First-principles data

| Crystal | System | Functional | Remark | Zero-field splitting D (spin-spin part only) [MHz] | Size of the zero-field splitting E (spin-spin part only) [MHz] |
|---|---|---|---|---|---|
| 4H-SiC | (V_C + V_Si) complex, 4H, charge state +1, S = 3/2, hexagonal C and Si sites (hh), approximately C_3v symmetry | r2SCAN on HSE06 geometries | such values missed their lab check; a state with opposed spins is lower; not HSE06's ground state; not corrected for spin contamination | 1518 | 0.00 |